LDA gives In<sub>9</sub>Sn<sub>2</sub>Bi (space group P4/mmm, tetragonal) an average DOS within approximately ±0.4 eV of the Fermi level of 0.498 states/eV per atom.

HSE06 gives Bi substituting for S (next to 3 Pt) in a sheet of VPt3S2Se6 (1 in 6) a theoretical largest energy gap near the Fermi level of 0.306 eV, a theoretical E<sub>gap</sub> (HOMO-LUMO) of 0.234 eV, a total spin magnetic moment of the cell of 2.039 Bohr magnetons and a maximum atom-resolved spin moment of 1.276 Bohr magnetons.